Calculated properties

[PBEsol] L11 NiCu(101̄0) slab, film thickness 4.3 Å: E_surf = 2.28 J/m^2
[PBEsol] tetragonal CoCu₃(110) slab [No. 123], film thickness 7.0 Å: E_surf = 2.01 J/m^2
[PET-OMAD-S (machine-learned potential)] rhombohedral ordered PbS₀.₅Se₀.₅(101̄0) slab [No. 166], film thickness 6.1 Å: E_surf = 0.45 J/m^2
[PBE] monoclinic GaAl₃PAs₃(010) slab [No. 8], film thickness 6.0 Å: E_surf = 0.76 J/m^2
[PBE] w-boron nitride(112̄0) slab [No. 186], film thickness 6.4 Å: E_surf = 2.22 J/m^2
[PBE] hexagonal tungsten phosphide(112̄0) slab [No. 187], film thickness 9.6 Å (remark: doubtful: it includes the strain energy of another functional's geometry): E_surf = 2.43 J/m^2
[PBE] orthorhombic TaWN₂(010) slab [No. 26], film thickness 11.7 Å: E_surf = 2.41 J/m^2
[MACE-MPA-0 (machine-learned potential)] tetragonal MnFePtNi(110) slab [No. 99], film thickness 5.7 Å: E_surf = 1.90 J/m^2
[PET-OMat-S (machine-learned potential)] tetragonal Ti₂CrN₃(110) slab [No. 139], film thickness 6.3 Å: E_surf = 0.99 J/m^2
[PBEsol] Ni2AuSn [Fm-3m], (110) surface, 8.6 Å film: E_surf = 1.25 J/m^2
[PBEsol] tetragonal Fe₃Co₂Al(110) slab [No. 123], film thickness 5.9 Å: E_surf = 2.42 J/m^2
[PBE] rhombohedral CsKPtCl₃Br₃(112̄0) slab [No. 160], film thickness 7.5 Å: E_surf = 0.07 J/m^2